Calculated properties

Calculations on an H atom (neighbours Zn at 1.61 Å (which has 3 O), Zn at 1.64 Å (2 O); nearest O at 2.93 and 3.04 Å) at an O vacancy holding two H (charge 0; as two H on metals; the missing O was bonded to 3 Zn; nearest metals Zn at 1.6 Å, Zn at 2.1 Å, Zn at 2.3 Å, Zn at 3.1 Å and In at 3.7 Å) in a-InGaZnO4 obtained at a quenching rate of 270 K ps⁻¹ with HSE06 on r²SCAN geometries (remark: such values missed their lab check, which had only other elements; a learned potential made the glass) yield a quadrupole coupling C_Q of ²H of 0.105 MHz and a field-gradient asymmetry η of 0.10.